{"compound": "CaCuAs", "space_group": "P63/mmc", "method": "r2SCAN+rVV10", "crystal density [g/cm3]": 5.05, "cohesive energy per atom [eV/atom]": 4.08}
{"compound": "10^20 cm⁻³ Ga-doped germanium grown at a temperature of 900 °C", "method": "VASP (PBEsol)", "log10 p (cm^-3)": 20.00, "log10 of the solid solubility limit in atoms/cm³": 20.96, "dopant chemical potential relative to saturation [eV]": -0.730}
{"compound": "BaPd2Si", "space_group": "Pmmn", "method": "r2SCAN, harmonic", "lowest Γ-point optical phonon frequency (r2SCAN, negative if imaginary) [cm⁻¹]": 49, "highest q = 0 phonon frequency from the analytic part of the r2SCAN dynamical matrix [cm⁻¹]": 300, "lowest phonon frequency at cell-doubling wave vectors from r2SCAN (negative values denote imaginary modes) [cm⁻¹]": 7, "r²SCAN minimum phonon frequency (negative if imaginary, otherwise set to 0) [cm⁻¹]": 0, "highest phonon frequency calculated with r2SCAN [cm⁻¹]": 309, "average phonon frequency (r2SCAN) [cm⁻¹]": 145}
{"compound": "VO(AsO4)", "space_group": "P4/n", "method": "r²SCAN", "net magnetization [Bohr magnetons per atom]": 0.00}